Calculated properties

ZnSiO3 (Cm)
functional: DFT (PBEsol)
minimum nearest-neighbour distance for Zn: 1.823 Å

ordered Mg0.5Zn0.5O (C2)
functional: DFT (PBEsol)
minimum nearest-neighbour distance for Zn: 1.978 Å

Zn2SSe (Cm)
functional: DFT (PBEsol)
minimum nearest-neighbour distance for Zn: 2.311 Å